Relaxed structures from a DFT study of Cd on In's site at the In core of the 30° Shockley partial in InP (F-43m)

They can include metastable forms and reference structures, such as a clean host or a free molecule. Learned potentials proposed many of the starting structures, and made any amorphous part.

The defect in the dipole's cell (CdIn287P288, charge +2, net moment 1 μB), relaxed in r2SCAN:
576
Lattice="22.3452 -20.4671 0.9988 21.172 20.4671 -0.9253 0 0 16.707" pbc="T T T"
P 13.006 9.783 -0.396
P 27.513 9.783 -0.25
In 15.433 10.628 -0.276
In 29.908 10.645 -0.343
P 15.463 13.194 -0.263
P 17.896 6.389 -0.219
P 25.143 6.375 -0.18
In 20.313 7.228 -0.181
In 27.542 7.233 -0.237
P 20.284 9.784 -0.206
In 22.697 10.63 -0.199
P 22.698 13.186 -0.169
In 17.89 14.039 -0.184
In 25.104 14.037 -0.201
P 22.81 2.967 -0.089
In 17.97 3.837 -0.143
In 25.208 3.822 -0.107
P 17.96 16.601 -0.105
P 25.128 16.592 -0.124
In 20.387 17.47 -0.075
In 15.863 0.443 0.044
In 22.948 0.415 0.048
P 13.524 -0.478 0.144
P 27.766 -0.45 0.07
P 20.545 -0.43 0.055
P 18.298 -3.826 0.211
In 20.704 -2.981 0.181
In 13.55 -3.031 0.295
In 27.984 -3.002 0.267
P 30.523 -7.243 0.408
P 32.962 -3.763 0.403
In 11.176 -6.561 0.481
In 32.941 -6.352 0.503
P 11.227 -4.047 0.493
P 8.738 -7.282 0.617
In 6.346 -3.006 0.734
In 35.406 -2.964 0.818
P 6.39 -0.444 0.867
In 4.057 0.468 0.981
P 42.934 -0.436 1.072
In 40.541 0.432 1.117
P 35.631 -0.403 1.179
P 4.407 3.002 1.237
In 6.86 3.829 1.303
P 6.921 6.385 1.423
In 35.958 3.916 1.481
P 35.976 6.456 1.542
P 9.973 -0.636 1.63
In 9.36 7.195 1.624
P 11.893 2.921 1.722
P 33.539 3.165 1.718
In 31.134 7.313 1.719
P 31.13 9.85 1.737
In 11.794 10.655 1.675
P 14.245 6.381 1.772
P 28.758 6.4 1.849
P 16.653 9.786 1.822
In 26.309 10.632 1.846
In 14.303 3.824 1.852
In 28.804 3.848 1.918
P 21.526 6.378 1.916
In 16.669 7.227 1.857
In 23.934 7.226 1.908
P 23.904 9.781 1.888
In 19.073 10.631 1.88
P 19.091 13.191 1.907
P 26.304 13.186 1.874
In 21.507 14.044 1.927
P 19.186 2.977 1.968
P 26.421 2.971 1.989
In 21.596 3.824 1.99
P 21.565 16.603 2.01
In 23.977 17.469 1.99
P 31.297 -0.453 2.123
P 24.167 -0.445 2.147
In 12.244 0.41 2.146
In 26.553 0.42 2.135
In 33.532 0.682 2.116
In 21.941 -16.615 2.23
P 16.954 -0.423 2.194
In 19.355 0.429 2.151
P 19.527 -17.48 2.267
P 22.006 -14.059 2.326
In 24.424 -13.21 2.337
In 21.994 -6.391 2.347
P 21.927 -3.837 2.276
In 17.105 -2.975 2.305
In 24.337 -2.996 2.292
In 17.212 -13.176 2.382
P 24.444 -10.651 2.374
P 17.204 -10.627 2.42
In 19.614 -9.786 2.373
In 26.866 -9.812 2.423
P 26.855 -7.25 2.397
P 19.583 -7.232 2.36
In 14.754 -6.394 2.446
P 14.711 -3.84 2.41
P 29.234 -3.843 2.385
In 31.656 -2.99 2.44
In 29.276 -6.409 2.476
In 9.961 -3.1 2.475
P 31.726 -10.695 2.572
In 12.374 -9.802 2.563
P 12.357 -7.257 2.607
P 34.162 -7.232 2.614
In 7.533 -6.434 2.714
In 36.596 -6.415 2.814
P 7.558 -3.884 2.772
In 7.82 0.429 2.799
P 36.657 -3.846 2.886
In 39.106 -3.016 2.989
P 2.965 -0.438 3.086
In 0.578 0.438 3.131
P 39.355 -0.46 3.195
In 36.993 0.422 3.241
P 8.135 2.927 3.376
P 37.113 2.983 3.535
In 34.779 7.288 3.648
In 10.593 3.72 3.749
P 10.584 6.305 3.735
In 32.343 4.012 3.816
P 32.349 6.528 3.803
In 13.001 7.205 3.843
P 13.006 9.78 3.782
In 29.921 10.669 3.838
In 27.548 7.248 3.939
P 27.523 9.799 3.928
In 15.431 10.628 3.901
P 15.457 13.195 3.914
P 15.528 2.971 3.978
P 30.019 2.989 4.003
In 17.953 3.819 4.039
P 17.888 6.376 3.959
P 25.15 6.383 3.998
In 20.306 7.225 3.997
P 20.285 9.783 3.971
In 22.698 10.635 3.978
P 22.713 13.195 4.007
In 17.884 14.035 3.997
In 25.122 14.054 3.976
P 22.818 2.972 4.088
In 25.213 3.83 4.069
P 17.946 16.596 4.082
P 25.187 16.616 4.052
In 20.37 17.461 4.107
P 20.589 -0.435 4.231
In 15.664 0.427 4.244
In 22.979 0.422 4.23
In 30.103 0.431 4.21
P 23.129 -17.474 4.317
In 25.553 -16.613 4.331
P 27.742 -0.456 4.25
In 18.343 -16.608 4.367
P 25.627 -14.057 4.43
In 20.807 -13.199 4.42
P 23.208 -7.24 4.442
P 18.32 -3.835 4.387
P 25.565 -3.847 4.398
In 20.721 -2.986 4.36
In 27.98 -3.006 4.447
P 13.224 -0.432 4.372
P 18.394 -14.052 4.458
In 28.053 -13.215 4.503
P 28.088 -10.652 4.523
P 20.815 -10.642 4.459
In 16.006 -9.787 4.519
In 23.231 -9.798 4.458
P 15.977 -7.239 4.517
In 18.38 -6.388 4.452
In 25.627 -6.406 4.474
In 13.476 -2.982 4.476
P 13.604 -10.643 4.615
In 30.516 -9.813 4.64
P 30.527 -7.235 4.583
P 32.981 -3.758 4.576
In 32.948 -6.352 4.677
In 11.113 -6.349 4.669
P 11.057 -3.761 4.687
P 8.732 -7.249 4.797
In 6.432 -2.999 4.902
In 35.443 -3.008 4.977
P 6.73 -0.439 4.992
In 4.285 0.428 5.125
P 35.793 -0.463 5.34
P 42.882 -0.445 5.264
In 40.506 0.438 5.318
In 33.555 0.675 5.311
P 4.443 2.981 5.403
In 6.883 3.813 5.46
In 35.977 3.928 5.636
P 6.932 6.376 5.586
P 35.982 6.463 5.724
In 9.364 7.197 5.792
P 11.842 2.886 5.929
P 33.573 3.137 5.862
In 31.136 7.309 5.91
P 31.13 9.846 5.917
In 11.795 10.657 5.85
In 14.275 3.793 6.041
P 14.231 6.358 5.954
P 28.758 6.402 6.024
In 16.657 7.215 6.034
P 16.649 9.777 5.998
In 26.305 10.629 6.022
P 19.191 2.978 6.141
In 28.8 3.852 6.075
P 21.525 6.379 6.091
In 23.932 7.227 6.083
P 23.9 9.78 6.064
In 19.07 10.626 6.056
P 19.092 13.187 6.083
P 26.297 13.18 6.057
In 21.508 14.044 6.1
In 23.982 17.478 6.149
P 26.421 2.97 6.167
In 21.599 3.826 6.164
P 21.57 16.603 6.179
P 16.971 -0.433 6.292
P 24.174 -0.442 6.341
P 31.458 -0.397 6.281
In 19.364 0.428 6.288
In 26.563 0.421 6.332
P 19.52 -17.476 6.446
In 21.935 -16.609 6.411
P 22.003 -14.053 6.503
In 24.419 -13.198 6.515
P 24.446 -10.64 6.55
P 19.585 -7.23 6.545
In 21.997 -6.39 6.528
P 14.711 -3.851 6.536
P 21.931 -3.834 6.462
In 17.103 -2.984 6.461
In 24.342 -2.995 6.474
In 17.22 -13.172 6.559
P 17.206 -10.624 6.604
In 19.617 -9.783 6.554
In 26.869 -9.802 6.603
P 26.865 -7.239 6.574
In 14.759 -6.403 6.603
P 29.257 -3.826 6.557
In 31.677 -2.951 6.603
In 12.106 0.403 6.567
P 31.727 -10.692 6.745
In 12.375 -9.811 6.695
P 12.36 -7.267 6.695
In 29.288 -6.396 6.652
P 34.161 -7.23 6.792
In 7.525 -6.446 6.906
In 9.926 -3.098 6.916
In 36.597 -6.42 6.999
P 7.527 -3.901 6.995
P 36.654 -3.85 7.078
In 39.099 -3.007 7.175
P 2.995 -0.427 7.18
In 7.679 0.446 7.226
In 0.602 0.439 7.259
P 39.311 -0.447 7.399
In 36.952 0.482 7.455
P 8.09 2.964 7.578
P 9.931 -0.626 7.741
P 37.11 3.02 7.715
In 34.774 7.309 7.825
In 10.561 3.74 7.945
P 10.575 6.319 7.913
In 32.35 3.938 7.968
P 32.366 6.473 7.972
In 12.996 7.209 8.019
P 13.006 9.784 7.958
In 29.906 10.647 8.018
P 17.894 6.39 8.135
In 27.54 7.234 8.117
P 20.283 9.785 8.149
P 27.511 9.784 8.104
In 15.433 10.626 8.078
P 15.463 13.193 8.093
P 15.557 2.976 8.152
P 30.008 3.007 8.176
In 17.968 3.838 8.211
In 25.207 3.825 8.246
P 25.141 6.377 8.175
In 20.311 7.229 8.173
In 22.695 10.631 8.156
P 22.697 13.187 8.186
In 17.889 14.04 8.172
In 25.103 14.038 8.154
P 25.127 16.592 8.232
In 30.189 0.47 8.347
P 22.81 2.968 8.265
P 17.959 16.603 8.257
In 20.387 17.47 8.281
P 20.545 -0.429 8.411
P 27.821 -0.444 8.416
In 15.861 0.444 8.398
In 22.948 0.417 8.409
P 23.138 -17.474 8.486
In 25.564 -16.614 8.491
In 20.705 -2.98 8.536
P 13.523 -0.478 8.498
In 18.353 -16.601 8.551
P 25.631 -14.057 8.596
P 18.398 -14.047 8.638
In 20.811 -13.195 8.6
P 20.822 -10.64 8.637
In 23.236 -9.794 8.638
P 23.219 -7.236 8.619
In 18.367 -6.382 8.63
P 18.298 -3.827 8.565
P 25.584 -3.838 8.574
In 13.549 -3.032 8.648
In 28.003 -2.999 8.623
In 28.061 -13.226 8.67
P 28.09 -10.66 8.698
In 15.991 -9.78 8.697
P 15.957 -7.228 8.698
In 25.636 -6.397 8.651
P 13.577 -10.612 8.792
In 30.516 -9.816 8.816
P 30.525 -7.238 8.761
In 11.176 -6.561 8.835
P 11.226 -4.048 8.847
P 32.966 -3.76 8.751
In 32.944 -6.356 8.855
P 8.738 -7.281 8.974
In 6.345 -3.005 9.089
In 35.418 -3.013 9.161
P 6.389 -0.443 9.222
In 4.056 0.469 9.338
P 42.936 -0.436 9.43
P 35.715 -0.447 9.512
In 40.547 0.437 9.486
P 4.406 3.002 9.591
In 6.86 3.83 9.657
In 35.987 3.935 9.833
P 6.92 6.386 9.776
P 35.979 6.468 9.896
P 9.973 -0.636 9.985
In 33.56 0.679 10.014
In 9.359 7.196 9.977
In 11.793 10.656 10.028
P 11.893 2.921 10.075
P 33.566 3.163 10.073
P 14.244 6.382 10.126
In 31.144 7.293 10.073
P 31.134 9.833 10.088
In 14.303 3.824 10.206
P 28.761 6.399 10.2
In 16.668 7.228 10.212
P 16.652 9.788 10.178
P 23.902 9.782 10.242
In 19.072 10.632 10.235
In 26.308 10.632 10.2
P 26.304 13.186 10.228
P 19.185 2.978 10.321
P 26.423 2.968 10.338
In 21.595 3.825 10.343
In 28.8 3.85 10.271
P 21.524 6.379 10.27
In 23.932 7.228 10.263
P 19.089 13.193 10.263
In 21.505 14.045 10.282
In 23.976 17.47 10.345
P 21.562 16.604 10.366
P 16.952 -0.424 10.548
P 24.192 -0.441 10.495
P 31.39 -0.431 10.503
In 12.243 0.41 10.5
In 19.352 0.429 10.505
In 26.586 0.419 10.486
P 19.528 -17.475 10.626
In 21.943 -16.612 10.586
P 21.933 -3.833 10.628
In 24.344 -2.993 10.644
P 22.008 -14.056 10.68
In 17.219 -13.17 10.738
In 24.426 -13.207 10.691
P 24.448 -10.647 10.727
In 19.617 -9.782 10.726
P 19.586 -7.229 10.713
In 21.998 -6.388 10.7
P 29.255 -3.83 10.742
In 17.104 -2.976 10.658
P 17.206 -10.624 10.773
In 26.869 -9.807 10.778
P 26.863 -7.243 10.751
In 14.754 -6.397 10.8
In 29.285 -6.401 10.833
P 14.71 -3.842 10.763
In 9.961 -3.1 10.829
In 31.686 -2.994 10.81
P 31.725 -10.694 10.925
In 12.375 -9.807 10.915
P 12.357 -7.261 10.959
P 34.159 -7.231 10.97
In 7.532 -6.433 11.07
P 7.558 -3.884 11.127
In 36.594 -6.418 11.173
In 7.821 0.43 11.154
P 36.649 -3.851 11.25
In 39.094 -3.008 11.345
P 2.962 -0.438 11.443
P 39.319 -0.447 11.546
In 0.575 0.438 11.492
In 36.963 0.469 11.646
P 8.135 2.928 11.73
P 37.107 3.019 11.907
In 34.778 7.284 12.01
In 10.593 3.721 12.103
P 10.584 6.305 12.088
P 32.358 6.488 12.148
P 13.005 9.782 12.136
In 32.339 3.96 12.21
In 13.001 7.206 12.196
In 29.925 10.662 12.188
P 15.528 2.971 12.332
P 17.888 6.376 12.313
P 25.152 6.381 12.349
In 27.55 7.246 12.292
P 20.285 9.783 12.325
P 27.524 9.797 12.279
In 15.429 10.632 12.257
In 22.698 10.635 12.332
P 15.453 13.199 12.274
In 25.122 14.054 12.329
P 22.818 2.971 12.439
P 30.003 2.99 12.359
In 17.953 3.819 12.393
In 25.214 3.828 12.421
In 20.305 7.225 12.351
P 22.713 13.195 12.361
In 17.879 14.041 12.351
P 17.937 16.603 12.437
P 25.188 16.615 12.406
In 20.363 17.463 12.461
P 27.785 -0.451 12.594
P 20.592 -0.434 12.579
In 15.663 0.427 12.598
In 22.985 0.421 12.573
In 30.156 0.449 12.604
P 23.127 -17.474 12.673
In 18.346 -16.6 12.729
In 25.552 -16.613 12.685
P 18.321 -3.835 12.739
P 25.572 -3.844 12.75
In 20.722 -2.986 12.711
P 13.224 -0.433 12.725
P 25.626 -14.057 12.784
P 18.397 -14.045 12.815
In 20.809 -13.195 12.774
P 20.817 -10.638 12.813
In 23.232 -9.795 12.812
P 23.211 -7.238 12.795
In 18.38 -6.388 12.804
In 25.629 -6.403 12.828
In 13.476 -2.983 12.83
In 27.989 -3.004 12.805
In 28.053 -13.216 12.856
P 28.087 -10.653 12.877
In 16.004 -9.788 12.874
P 15.976 -7.24 12.87
P 30.526 -7.238 12.939
P 32.982 -3.761 12.949
P 13.602 -10.647 12.968
In 30.515 -9.814 12.993
In 11.113 -6.352 13.022
In 32.945 -6.349 13.036
P 11.058 -3.764 13.04
P 8.734 -7.255 13.148
In 6.432 -2.998 13.256
In 35.443 -2.973 13.34
P 6.73 -0.439 13.346
In 4.285 0.428 13.479
P 42.863 -0.443 13.619
P 35.701 -0.439 13.655
In 40.479 0.433 13.677
P 4.443 2.981 13.757
In 6.883 3.813 13.814
P 6.931 6.375 13.939
In 35.949 3.946 14.02
P 35.986 6.48 14.087
In 9.363 7.197 14.146
Cd 33.542 0.657 14.216
P 33.568 3.147 14.245
In 11.793 10.658 14.205
P 11.843 2.886 14.283
P 14.231 6.358 14.307
In 31.146 7.296 14.256
P 31.133 9.836 14.264
In 14.275 3.793 14.395
In 28.795 3.852 14.445
P 21.527 6.378 14.443
P 28.76 6.402 14.376
In 16.657 7.215 14.387
In 23.934 7.225 14.436
P 16.648 9.778 14.352
P 23.902 9.779 14.417
In 19.07 10.627 14.409
In 26.307 10.627 14.375
P 19.092 13.188 14.433
P 26.298 13.179 14.409
P 19.192 2.977 14.493
P 26.417 2.966 14.517
In 21.6 3.824 14.516
In 21.508 14.044 14.453
P 21.569 16.604 14.53
In 23.982 17.478 14.501
P 16.973 -0.433 14.644
In 19.367 0.428 14.638
P 24.174 -0.444 14.684
P 31.377 -0.444 14.689
In 26.565 0.414 14.668
P 19.514 -17.48 14.805
In 21.929 -16.612 14.767
P 21.93 -3.835 14.814
In 17.103 -2.984 14.814
In 24.34 -2.996 14.824
P 21.999 -14.056 14.857
In 17.222 -13.164 14.918
In 24.416 -13.202 14.87
P 24.441 -10.646 14.903
In 19.619 -9.78 14.907
P 26.853 -7.251 14.928
P 19.585 -7.228 14.898
In 21.997 -6.389 14.881
P 14.711 -3.852 14.889
P 29.235 -3.852 14.916
In 12.106 0.403 14.921
P 17.208 -10.618 14.959
In 12.375 -9.813 15.05
In 26.863 -9.811 14.957
P 12.36 -7.269 15.048
In 14.759 -6.404 14.957
In 29.275 -6.414 15.008
In 31.648 -2.971 14.973
P 31.727 -10.694 15.099
P 34.159 -7.231 15.148
In 7.526 -6.448 15.257
P 7.528 -3.903 15.347
In 9.927 -3.099 15.268
In 36.589 -6.405 15.357
P 36.639 -3.837 15.445
In 39.083 -3.001 15.531
P 2.992 -0.427 15.531
In 0.597 0.437 15.608
In 7.68 0.446 15.579
P 39.269 -0.441 15.757
In 36.884 0.458 15.787
P 8.091 2.964 15.931
P 9.932 -0.627 16.094
P 37.097 3.004 16.074
In 34.766 7.312 16.186
In 10.561 3.74 16.299
In 32.348 3.951 16.319
P 10.575 6.319 16.267
P 32.356 6.489 16.338
In 12.997 7.209 16.373
P 15.558 2.976 16.505
P 30.004 3.004 16.533
In 30.13 0.458 16.697
P 23.137 -17.476 16.838
In 25.563 -16.616 16.844
In 18.334 -16.609 16.906
P 25.63 -14.06 16.95
P 25.569 -3.846 16.928
P 18.394 -14.053 16.993
In 20.805 -13.2 16.954
In 28.06 -13.229 17.023
P 20.818 -10.644 16.99
In 23.232 -9.799 16.992
P 23.212 -7.242 16.973
In 18.366 -6.381 16.983
In 25.628 -6.404 17.005
P 28.088 -10.663 17.051
P 13.576 -10.608 17.149
In 15.99 -9.778 17.053
P 15.957 -7.226 17.052
In 30.514 -9.82 17.17
